compound; symmetry; system; functional; remark; result
alpha-alumina; #167; Rh at the Al position (Rh_Al), charge +1, spin 1/2, about C1 symmetry, nucleus: O with 3 Al at 1.86 to 2.01 Å and 1 Rh at 1.94 Å, 1.94 Å from the atom with the most spin; r2SCAN on HSE06 geometries; -; "¹⁷O nuclear quadrupole coupling e²Qq/h -4.62 MHz; integrated spin magnetization in the atom's Voronoi volume 0.072 electrons"
monoclinic ZrO2; P21/c; Nb on Zr's site, charge 0, spin 1/2, about C1 symmetry, nucleus: O with 2 Zr at 2.07 to 2.08 Å and 1 Nb at 2.08 Å, 2.08 Å from the atom with the most spin; PBEsol on HSE06 geometries; the sign means little, as η is near 1; ¹⁷O nuclear quadrupole coupling e²Qq/h 0.84 MHz
o-hafnium oxide; #29; complex of the O self-interstitial and the O self-interstitial (O_i–O_i), charge +1, spin 1/2, about C1 symmetry, nucleus: O with 1 O at 1.32 Å and 2 Hf at 2.15 to 2.18 Å, part of the defect and with the most spin; DD-PBE0 on HSE06 geometries; "this charge is never the stable one; the electron may be partly the host's own; the sign means little, as η is near 1"; ¹⁷O nuclear quadrupole coupling e²Qq/h 12.8 MHz
monoclinic gallium oxide; -; complex of Al at the Ga position and Mg at the Ga position (Al_Ga–Mg_Ga), charge 0, spin 1/2, on the Ga site with 6 O at a mean 2.00 Å and the Ga site with 6 O at a mean 2.00 Å, about C1 symmetry, nucleus: O with 3 Ga at 1.84 to 1.96 Å, 3.05 Å from the atom with the most spin; r2SCAN on HSE06 geometries; -; "¹⁷O nuclear quadrupole coupling e²Qq/h 4.28 MHz; integrated spin magnetization in the atom's Voronoi volume 0.036 electrons"
periclase (magnesium oxide); -; Re at the Mg position (Re_Mg), charge +3, spin 1, about D4h symmetry, nucleus: O with 1 Re at 2.02 Å and 5 Mg at 2.16 to 2.26 Å, 2.02 Å from the atom with the most spin, mean of 2 alike; r2SCAN on HSE06 geometries; -; "¹⁷O nuclear quadrupole coupling e²Qq/h -3.47 MHz; integrated spin magnetization in the atom's Voronoi volume 0.125 electrons"
ordered Hf0.5Zr0.5O2; #7; Zn at the Hf position (Zn_Hf), polar orthorhombic phase, Hf and Zr in alternate (001) planes, charge -1, spin 1/2, about C1 symmetry, nucleus: O with 1 Hf at 2.00 Å, 1 Zr at 2.09 Å and 1 Zn at 2.16 Å, 2.68 Å from the atom with the most spin; PBEsol on HSE06 geometries; "this charge is never the stable one; the sign means little, as η is near 1"; ¹⁷O nuclear quadrupole coupling e²Qq/h -1.43 MHz
tetragonal hafnium silicate; #141; complex of P at the Si position and Ti at the Hf position (P_Si–Ti_Hf), charge -2, spin 1/2, about C1 symmetry, nucleus: O with 1 P at 1.56 Å and 1 Hf at 2.07 Å, 2.75 Å from the atom with the most spin; r2SCAN on HSE06 geometries; -; "¹⁷O nuclear quadrupole coupling e²Qq/h -5.55 MHz; integrated spin magnetization in the atom's Voronoi volume 0.018 electrons"